Calculated properties

The band of the rock of GeH3 bonded to Ge (2 modes per cell) at the reacting site after the step GeH4(g) → GeH3* + H* (at the two atoms of one dimer (bare Si and bare Ge)) on Si(001)-(2×1) surface terminated with hydrogen except at the reaction site (computational cell 2.4 nm² in area) was studied in rev-vdW-DF2 (remark: not checked against measurements; the product may have lower forms), where its infrared intensity per cell for polarization perpendicular to the surface equals 1.2 km/mol.
Within GGA-PBEsol, the band of the symmetric Ge-H stretch of GeH3 bonded to Ge (one mode per cell) at the reacting site before the step GeH3* → GeH* + H2(g) (at the two atoms of one dimer (Ge-GeH3 and Ge-H)) on Ge(001)-(2×1) surface terminated with hydrogen except at the reaction site (computational cell 2.6 nm² in area) (remark: not checked against measurements) is found to have an infrared intensity per cell for polarization perpendicular to the surface of 30 km/mol.
Within r2SCAN+rVV10, the band of the C-O stretch of CO bonded to Mo (the lower in wavenumber of 2 such; 4 modes per cell) at the reacting site after the step Mo(CO)6 → Mo(CO)5* + CO on NH₂/NH-terminated β-Si₃N₄(0001) (6.0 NH₂ nm⁻², 6.0 NH nm⁻²) (computational cell 1.5 nm² in area) (remark: not checked against measurements; the product may have lower forms) is found to have an infrared intensity per cell for polarization perpendicular to the surface of 640 km/mol.
The band of the antisymmetric C-H stretch of CH3 bonded to Si (18 modes per cell) on amorphous SiO₂ surface carrying 2.1 × 10¹⁴ OSi(CH3)3/cm² and 2.1 × 10¹⁴ OH/cm² (computational cell 1.5 nm² in area) was studied in rev-vdW-DF2 (remark: not checked against measurements; one small patch, and a learned potential made the glass), where its infrared intensity per cell for polarization perpendicular to the surface equals 25 km/mol.
Within r2SCAN+rVV10, the band of the O-H stretch of weakly hydrogen-bonded OH bonded to two Zr (one mode per cell) at the reacting site after the step O-H* + HfCl4 → O-HfCl3* + HCl on hydroxylated monoclinic ZrO2(-111), with 4.5 bridging OH per nm² (1.3 nm² cell) (remark: not checked against measurements; the product may have lower forms) is found to have an infrared intensity per cell for polarization perpendicular to the surface of 46 km/mol.
The band of the bend of OH bonded to two Hf (the 2nd highest in wavenumber of 5 such; 2 modes per cell) at the reacting site after the step (O)2HfCl2* + H2O → (O)2HfCl(OH)* + HCl (earlier: HfCl4 binds at O-H and loses Cl as HCl, then the grafted group loses Cl as HCl to another O-H) on hydroxylated (1̄11) face of monoclinic-phase HfO₂ with singly coordinated OH at 2.3 nm⁻² and bridging OH at 2.3 nm⁻² (computational cell 1.3 nm² in area) was studied in r2SCAN+rVV10 (remark: not checked against measurements; the product may have lower forms), where its infrared intensity per cell for polarization perpendicular to the surface equals 65 km/mol.
The band of the bend of NH bonded to three Al (12 modes per cell) on (101̄0) face of AlN whose topmost Al atoms each carry one NH₂ and whose topmost N atoms each carry one H (computational cell 0.9 nm² in area) was studied in GGA-PBEsol (remark: not checked against measurements), where its infrared intensity per cell for polarization perpendicular to the surface equals 2.0 km/mol.
Within r2SCAN+rVV10, the band of the bend of OH bonded to two Al (the 4th highest in wavenumber of 4 such; one mode per cell) at the reacting site after the step O-H* + MoOCl4 → O-MoOCl3* + HCl on hydroxylated α-Al2O3(0001), with 15.3 bridging OH per nm² (1.4 nm² cell) (remark: not checked against measurements; the product may have lower forms; less sure, as it couples to atoms that were held) is found to have an infrared intensity per cell for polarization perpendicular to the surface of 13 km/mol.